Calculated properties

When an intermediate of the gas-phase silylation Ir(hfac)(CO)2 + Si2H6 → Ir(SiH3)(CO)2 + SiH3OC(CF3)(CHC(CF3)(O)) (singlet, whose only reacting bonds are the old Ir-O and the new Ir-Si; hfac: hexafluoroacetylacetonate) is calculated with PW6B95-D3(BJ)//ωB97X-D3(BJ) (remark: not checked against measurements), the relative enthalpy ΔH at 298 K (isolated reactants taken as zero) is -62.0 kJ mol⁻¹. We ran r²SCAN on r²SCAN+rVV10 geometries on intact adsorbed NF3 on bare W(110) slab (surface coverage 0.88 nm⁻²) (remark: at best metastable, as a reacted form is lower) and found that its work function after adsorption is 4.72 eV. We ran DFT-r2SCAN on a gallium interstitial in gallium monophosphide (spin state with total moment 0 μB for defect charge +1 and 1 μB for defect charge 0) (remark: one charge is never the lowest (negative U)) and found that its mass-weighted lattice relaxation ΔQ between the +1 and 0 charge states is 11.70 amu^½ Å and its largest single-atom relaxation between charge states +1 and 0 is 1.16 angstrom. When interstitial Cu at the I2 stacking fault on (0001) in CdSe in P63mc (charge +1, relative to its lowest site in the bulk on the polar fault's lower-energy side) is calculated with HSE06 on r²SCAN geometries (VASP) (remark: not checked against measurements; uncertain by about 0.01 eV from the potential step across the fault), the relative energy of the site coordinated by 3 Se, 1.6 Å from the fault centre towards the anion-terminated face is -0.015 eV. We ran DD-r²SCAN on the aluminum-nitrogen pair (Al_C–N_C) in cubic diamond (carbon) (lowest-energy structure taken separately for each charge) and found that its relaxation volume (charge state +1, electron reservoir at the VBM) is 9.3 Å3, its relaxation volume ΔV_rel of the +1 charge state, Fermi energy at the conduction band edge is 10.2 Å3, its lower bound over defect orientations of the formation energy change per unit tensile biaxial strain in the (001) plane, charge +1, Fermi level at VBM is -524 meV/%, its maximum dE_f/dε over defect orientations for biaxial tensile strain in the (001) plane, q = +1, E_F at the VBM is -471 meV/%, its strain derivative of the defect formation energy for uniaxial stress along [110] (tensile strain positive), charge state +1, E_F at the VBM, minimum over defect orientations is -282 meV/% and its upper limit over orientations of the formation energy vs. tensile strain slope, uniaxial stress along [110], charge +1, Fermi energy at the valence band edge is -212 meV/%. We ran rev-vdW-DF2 on r²SCAN+rVV10 geometries on one HF molecule in SiOₓ glass (x = 1.75, simulated as Si₄₀O₇₀) (min.-energy site, 1 cell, d(center–nearest atom) = 2.74 Å in pristine glass, min. contact d(H···O) = 1.77 Å) (remark: not checked against measurements; the glass is a bond-switching model) and found that its incorporation energy relative to the isolated gas species (negative if bound) is -0.40 eV. When a carbon substitutional on boron in c-boron nitride (spin state with total moment 1 μB for defect charge 0 and 0 μB for defect charge -1) is calculated with DFT-r2SCAN (remark: one charge is never the lowest (negative U); such values missed their lab check), the E(q = 0, R_eq of q = -1) − E(q = 0, R_eq of q = 0) is 3.06 eV, the Huang–Rhys factor S for relaxation in charge state 0 from the geometry of charge state -1 is 29, the effective phonon energy ħΩ in charge state 0, along the 0/-1 configuration coordinate is 103 meV, the E(q = -1, R_eq of q = 0) − E(q = -1, R_eq of q = -1) is 0.95 eV, the Huang–Rhys factor S for relaxation in charge state -1 from the geometry of charge state 0 is 9.2 and the effective phonon energy ħΩ in charge state -1, along the 0/-1 configuration coordinate is 97 meV. When a nickel interstitial in ordered In₀.₂₅Al₀.₇₅P in P-43m (alloy with ordered site occupancies) is calculated with DD-RSH-CAM (remark: a lower state may be missing; a further charge may be stable; this method missed its lab check), the maximum stable charge state, q_max is 2 e and the minimum stable charge q_min is 0.00 e. We ran DFT-r2SCAN on a Ga atom (with a share of the trapped electrons; neighbours O at 1.92, 1.93 and 1.94 Å; nearest metal Zn at 2.49 Å; 1.62 Å from the defect) at an O vacancy holding one H (charge -1; as H on metal; the missing O was bonded to 1 Ga and 2 Zn; nearest metals Ga at 1.6 Å, Zn at 1.7 Å, Zn at 2.3 Å, Zn at 3.1 Å and Zn at 3.2 Å) in amorphous In-Ga-Zn oxide (In:Ga:Zn = 1:1:4) (remark: not checked against measurements; a learned potential made the glass; metals trap two of the electrons, and in HSE06 such forms are almost never as stable as charge +1; without the cell's charged background, about 0.2 eV higher per unit of positive charge; with the core hole its sign may differ) and found that its initial-state chemical shift of the Ga 1s binding energy from its mean in the defect-free film is 0.10 eV and its initial-state Ga 1s core-level binding energy shift relative to the same atom in the defect-free structure is -0.06 eV. When gaseous SnH(OH)2 (name: hydridodihydroxotin) is calculated with binary-encounter-Bethe (BEB) theory on Hartree-Fock orbitals with an ωB97M-V threshold (remark: this method missed its lab check), the maximum total electron ionization cross section σ_max is 7.45 Å². When O interstitial in amorphous InGaZnO₄ (at a site where it rests at charge 0 as a peroxide ion, with O bonded to Ga at 2.04 Å, Zn at 2.16 Å, In at 2.27 Å, and O bonded to Ga at 2.06 Å, Ga at 2.15 Å, In at 2.42 Å) is calculated with DFT-r2SCAN (remark: a learned potential made the glass; not checked against measurements, and a related check on crystals missed; a single hole may be bound too weakly; one site in one model; includes a lasting rearrangement of the glass; a lower form of another sort isn't counted), the E_c − ε(1-/2-) is 1.12 eV and the ε(1-/2-) − E_v is 0.32 eV. When the carbon-hydrogen pair (C_O–Hᵢ) in ordered Hf₀.₅Zr₀.₅O₂ in Pc (on the O sublattice with 2 Hf and 2 Zr neighbours, average bond length 2.19 Å, total magnetization 1 μB for q = -2 and 0 μB for q = -3, in a metastable structure at q = -2) is calculated with HISS (remark: one charge is never the lowest (negative U); this method missed its lab check), the ε(2-/3-) − E_v is 3.65 eV and the E_c − ε(2-/3-) is 2.84 eV. When Co substituting for Ni at the Σ5 (210)[001] symmetric tilt grain boundary in CsCl-type NiAl (1.36 solute atoms per nm²) is calculated with DFT-r2SCAN (remark: the solute's site lies off the boundary plane; the functionals differ on the solute's moment), the cobalt solute magnetic moment is 1.06 μ_B. We ran DD-r²SCAN on a nitrogen substitutional on oxygen in cuprite red copper oxide (spin state with total moment 2 μB for defect charge +1 and 1 μB for defect charge 0) and found that its ε(1+/0) − E_v is 0.13 eV and its E_c − ε(1+/0) is 2.02 eV. We ran r²SCAN+rVV10 on r²SCAN geometries on an additional indium atom in the amorphous LaAlO₃ matrix (most stable site in each amorphous cell, cell-averaged) (remark: not checked against measurements; a learned potential made the glass) and found that its ε(3+/1+) − E_v is 2.13 eV. When a short-circuited TaN(111)/Al₀.₈₆Sc₀.₁₄N(0001)/TaN(111) capacitor with a wurtzite film and N-terminated electrodes (8 cation layers thick, ordered alloy with minority cations in zigzag chains, rock-salt TaN strained to match the film, abrupt interfaces, single domain) is calculated with TASK on r²SCAN+rVV10 geometries (remark: the same calculation in HSE06 missed its lab check; an electrode reconstructed), the φ_Bn at the interface where P points from the electrode into the film is 2.74 eV, the electron Schottky barrier height with polarization pointing toward the interface is 2.73 eV, the φ_Bp at the interface where P points from the electrode into the film is 1.78 eV and the hole injection barrier at the electrode to which the polarization points is 1.78 eV.